First-principles data

r2SCAN+rVV10 run on MoVTi2Te5 in P-1 finished: net magnetic moment μ = 0.06 μB per atom
r²SCAN run on Ru5Co2 in Cmcm (remark: the magnetic order is undecided) finished: net magnetic moment μ = 0.55 μB per atom
r²SCAN run on NiHg2CuO4 in P2/c finished: net magnetic moment μ = 0.00 μB per atom
r2SCAN+rVV10 run on GaLaTe3 in Cmcm finished: net magnetic moment μ = 0.00 μB per atom
r2SCAN+rVV10 run on Zn2GaSbN4 in P21/c finished: net magnetic moment μ = 0.00 μB per atom
r2SCAN+U run on VRbF3 in P63cm finished: net magnetic moment μ = 0.00 μB per atom
r²SCAN run on CrAg2Si in I4/mmm finished: net magnetic moment μ = 0.00 μB per atom
r2SCAN+rVV10 run on mercury telluride (HgTe) in P42/mnm finished: net magnetic moment μ = 0.00 μB per atom